formula, space group, theory, remark, electron band mass [m_e]
CdSnO3, R3c, BEEF-vdW, -, 0.14
Rb2ZnSe2, Ibam, r²SCAN, -, 0.25
SrPb2Se3, P-3m1, SCAN+rVV10, -, 0.20
YGeTe3, P-31m, LDA+U, -, 0.37
CaBiTe3, C2/m, LDA, doubtful: the gap is so narrow that the bands may be inverted, 0.40
BaCdF4, Cmcm, PBEsol, -, 0.53
CuAgCdSnS2Te2, C2, HSE06, -, 0.11
CaAsPN4, Cc, r²SCAN, -, 0.61
Ca6ZrSe8, Fm-3m, LDA, -, 0.63
ordered Ba0.75Ca0.25Se, P4/mmm, PBEsol, -, 0.41
CsCdYF6, P312, PBEsol, -, 0.65
NaBaLaI6, P3, PBEsol, doubtful, 9.08
AgZnAlS3, Cm, r²SCAN, -, 0.23
In3Ga5Se5S3, P3m1, HSE06+D3(BJ), -, 0.16
K3AgZn2Se4, Cm, LDA, -, 0.19
HgZn3S2Se2, Cmm2, HISS, -, 0.15
K5H4I, Immm, r²SCAN, doubtful, 0.71
ordered Sn0.125Si0.875C, R3m, PBEsol, -, 0.46
MgLaAgP2, P3m1, r²SCAN, -, 0.55
K3Ta2PO9, P-3m1, PBEsol, -, 0.56
RbCuS, P6_3/mmc, HSE03, -, 0.23
BeCd5Te6, R3, PBEsol, -, 0.09
CaMg3AsSe2Cl, Immm, WC, -, 0.33
CaMgTl2I6, Pm, vdW-DF3-opt1, -, 0.55